We ran transition-state theory on r2SCAN+rVV10 on the reaction C8H17S* → C8H16 + SH* at a full inhibitor layer of 1-octanethiol (bound by OctSH → C8H17S* + ½ H2; 5.7 per nm²) on bare Ru(0001) (1.57 nm² cell) (remark: this method missed its lab check on layers' densities and losses; with estimated vibrations) and found that its activation energy of the forward reaction from the local Arrhenius slope at 250 °C is 1.55 eV, its log10 A<sub>fwd</sub> (pre-exponential in s⁻¹, T = 250 °C) is 13.3, its decadic logarithm of the rate constant for the forward step in s⁻¹ at 250 °C is -1.6, its log10 of the backward rate constant (s⁻¹) at 250 °C is 9.7, its Arrhenius desorption energy E<sub>des</sub> of the gaseous product, T = 250 °C is 1.17 eV and its log10 of the frequency factor for desorption of the gaseous product in s⁻¹ at 250 °C is 18.3.
When the reaction C2H5S2* → C2H5S* + S* at a full inhibitor layer of 1,2-ethanedithiol (bound by ethanedithiol → C2H5S2* + ½ H2; 3.4 per nm²) on bare W(110) (1.48 nm² cell) is calculated with transition-state theory on r2SCAN+rVV10 (remark: this method missed its lab check on layers' densities and losses; with estimated vibrations), the activation energy of the forward reaction from the local Arrhenius slope at 250 °C is 0.19 eV, the log10 A<sub>fwd</sub> (pre-exponential in s⁻¹, T = 250 °C) is 13.1, the decadic logarithm of the rate constant for the forward step in s⁻¹ at 250 °C is 11.3 and the log10(r<sub>fwd</sub> / s⁻¹) per site at 250 °C, reverse reaction neglected is 11.3.
When the reaction C8H17S* → C8H16 + SH* at a full inhibitor layer of 1-octanethiol (bound by OctSH → C8H17S* + ½ H2; 5.9 per nm²) on Mo(110) (clean surface) (surface cell area 1.54 nm²) is calculated with transition-state theory on optB88-vdW//r2SCAN+rVV10 (remark: r2SCAN+rVV10 missed its lab check on layers' densities and losses; a higher saddle may lie on the way; with estimated vibrations), the activation energy of the forward reaction from the local Arrhenius slope at 250 °C is 1.86 eV, the decadic logarithm of the rate constant for the forward step in s⁻¹ at 250 °C is -4.5 and the log10 of the backward rate constant (s⁻¹) at 250 °C is 9.2.
When the reaction C7H18NO3Si* + H* → C7H19NO3Si at a full inhibitor layer of (3-aminopropyl)triethoxysilane (bound by APTES + H* → SiC7H18NO2* + C2H6O; 1.7 per nm²) on amorphous HfO2 with 6.7 OH per nm² (1.19 nm² cell) is calculated with transition-state theory on ωB97M-V//r2SCAN+rVV10 (remark: r2SCAN+rVV10 missed its lab check on layers' densities and losses; one patch of a glass that a learned potential made; the reference surface relaxed to a lower form), the activation energy of the forward reaction from the local Arrhenius slope at 250 °C is 1.39 eV, the decadic logarithm of the rate constant for the forward step in s⁻¹ at 250 °C is -0.1, the log10 of the backward rate constant (s⁻¹) at 250 °C is 11.9, the Arrhenius desorption energy E<sub>des</sub> of the gaseous product, T = 250 °C is 2.95 eV and the log10 k<sub>des</sub> (k<sub>des</sub> in s⁻¹) for the gaseous product at 250 °C is -6.0.
When the reaction CH3O3S* → CH3O2S* + O* at a full inhibitor layer of methanesulfonic acid (bound by MeSO3H → CH3SO3* + ½ H2; 5.6 per nm²) on clean TiN(100) (surface cell area 1.78 nm²) is calculated with transition-state theory on r2SCAN+rVV10 (remark: this method missed its lab check on layers' densities and losses; with estimated vibrations), the activation energy of the forward reaction from the local Arrhenius slope at 250 °C is 2.01 eV, the log10 A<sub>fwd</sub> (pre-exponential in s⁻¹, T = 250 °C) is 13.8, the decadic logarithm of the rate constant for the forward step in s⁻¹ at 250 °C is -5.6 and the log10(r<sub>fwd</sub> / s⁻¹) per site at 250 °C, reverse reaction neglected is -5.6.
When the reaction C3H9OSi* + H* → C3H10OSi at a full inhibitor layer of (dimethylamino)trimethylsilane (bound by SiMe3(NMe2) + H* → SiC3H9* + C2H7N; 2.8 per nm²) on wurtzite CoO(0001) with 5.7 bridging OH per nm² (a model of cobalt's native oxide) (1.40 nm² cell) is calculated with transition-state theory on optB88-vdW//r2SCAN+rVV10 (remark: r2SCAN+rVV10 missed its lab check on layers' densities and losses; the saddle may be that of another motion; this method nearly closes the oxide's gap), the activation energy of the forward reaction from the local Arrhenius slope at 250 °C is 0.98 eV, the decadic logarithm of the rate constant for the forward step in s⁻¹ at 250 °C is 4.2 and the log10 of the backward rate constant (s⁻¹) at 250 °C is 12.5.
We ran transition-state theory on rev-vdW-DF2//r2SCAN+rVV10 on the reaction C6H17N2Si* → CH2* + C5H15N2Si* at a full inhibitor layer of bis(dimethylamino)dimethylsilane (bound by SiMe2(NMe2)2 → SiC6H17N2* + ½ H2; 1.2 per nm²) on Pt(111) (clean surface) (surface cell area 1.67 nm²) (remark: r2SCAN+rVV10 missed its lab check on layers' densities and losses; with estimated vibrations) and found that its activation energy of the forward reaction from the local Arrhenius slope at 250 °C is 1.17 eV, its decadic logarithm of the rate constant for the forward step in s⁻¹ at 250 °C is 2.3 and its log10(r<sub>fwd</sub> / s⁻¹) per site at 250 °C, reverse reaction neglected is 2.3.
We ran transition-state theory on r2SCAN+rVV10 on the reaction C8H20NSi* → CH2* + C7H18NSi* at a full inhibitor layer of butyl(dimethylamino)dimethylsilane (bound by SiMe2(nBu)(NMe2) → SiC8H20N* + ½ H2; 1.3 per nm²) on Cu(111) (clean surface) (surface cell area 1.48 nm²) (remark: this method missed its lab check on layers' densities and losses; an unconfirmed saddle; other bonds change too; the saddle may be that of another motion; with estimated vibrations) and found that its activation energy of the forward reaction from the local Arrhenius slope at 250 °C is 1.69 eV, its log10 A<sub>fwd</sub> (pre-exponential in s⁻¹, T = 250 °C) is 13.5, its decadic logarithm of the rate constant for the forward step in s⁻¹ at 250 °C is -2.8 and its log10(r<sub>fwd</sub> / s⁻¹) per site at 250 °C, reverse reaction neglected is -2.8.
We ran transition-state theory on rev-vdW-DF2//r2SCAN+rVV10 on the reaction C6H11O* + H* → C6H12O at a full inhibitor layer of 3-hexyne (bound by hexyne + H* → C6H11*; 2.7 per nm²) on amorphous WO3 with 4.1 OH per nm² (a model of tungsten's native oxide) (1.46 nm² cell) (remark: r2SCAN+rVV10 missed its lab check on layers' densities and losses; one patch of a glass that a learned potential made) and found that its activation energy of the forward reaction from the local Arrhenius slope at 250 °C is 1.62 eV, its decadic logarithm of the rate constant for the forward step in s⁻¹ at 250 °C is -3.0, its log10 of the backward rate constant (s⁻¹) at 250 °C is 1.6, its Arrhenius desorption energy E<sub>des</sub> of the gaseous product, T = 250 °C is 1.28 eV and its log10 k<sub>des</sub> (k<sub>des</sub> in s⁻¹) for the gaseous product at 250 °C is 6.9.
We ran transition-state theory on rev-vdW-DF2//r2SCAN+rVV10 on the reaction C2H5O* → C2H4 + OH* at a full inhibitor layer of ethanol (bound by EtOH → C2H5O* + H*; 5.1 per nm²) on bare C54-TiSi2(001) (1.57 nm² cell) (remark: r2SCAN+rVV10 missed its lab check on layers' densities and losses; a lower path may exist; the slab has a lower form) and found that its activation energy of the forward reaction from the local Arrhenius slope at 250 °C is 1.43 eV, its decadic logarithm of the rate constant for the forward step in s⁻¹ at 250 °C is -0.9 and its log10 of the backward rate constant (s⁻¹) at 250 °C is 5.5.
When the reaction C4H9S* → C4H9* + S* at a full inhibitor layer of butanethiol (bound by BuSH → C4H9S* + H*; 4.4 per nm²) on NiSi(010) (bare, space group Pnma, shortest axis b) (surface cell area 1.13 nm²) is calculated with transition-state theory on rev-vdW-DF2//r2SCAN+rVV10 (remark: r2SCAN+rVV10 missed its lab check on layers' densities and losses; a lower path may exist; the slab has a lower form; with estimated vibrations), the activation energy of the forward reaction from the local Arrhenius slope at 250 °C is 0.48 eV, the decadic logarithm of the rate constant for the forward step in s⁻¹ at 250 °C is 8.9 and the log10(r<sub>fwd</sub> / s⁻¹) per site at 250 °C, reverse reaction neglected is 8.9.
When the reaction SiC5H14N* → SiC4H12N* + CH* + H* at a full inhibitor layer of (dimethylamino)trimethylsilane (bound by SiMe3(NMe2) → SiC5H14N* + ½ H2; 1.9 per nm²) on Ir(111) (clean surface) (surface cell area 1.59 nm²) is calculated with transition-state theory on optB88-vdW//r2SCAN+rVV10 (remark: r2SCAN+rVV10 missed its lab check on layers' densities and losses; with estimated vibrations), the activation energy of the forward reaction from the local Arrhenius slope at 250 °C is 0.54 eV, the decadic logarithm of the rate constant for the forward step in s⁻¹ at 250 °C is 7.9 and the log10(r<sub>fwd</sub> / s⁻¹) per site at 250 °C, reverse reaction neglected is 7.9.
We ran transition-state theory on ωB97M-V//r2SCAN+rVV10 on the reaction C8H11O3Si* + H* → C8H12O3Si at a full inhibitor layer of trimethoxy(phenyl)silane (bound by SiPh(OMe)3 + H* → SiC8H11O2* + CH4O; 1.8 per nm²) on amorphous Al2O3 with 7.2 OH per nm² (1.11 nm² cell) (remark: r2SCAN+rVV10 missed its lab check on layers' densities and losses; one patch of a glass that a learned potential made; the slab has a lower form) and found that its activation energy of the forward reaction from the local Arrhenius slope at 250 °C is 0.62 eV, its decadic logarithm of the rate constant for the forward step in s⁻¹ at 250 °C is 7.0, its log10 of the backward rate constant (s⁻¹) at 250 °C is 12.5, its Arrhenius desorption energy E<sub>des</sub> of the gaseous product, T = 250 °C is 1.37 eV and its log10 k<sub>des</sub> (k<sub>des</sub> in s⁻¹) for the gaseous product at 250 °C is 7.0.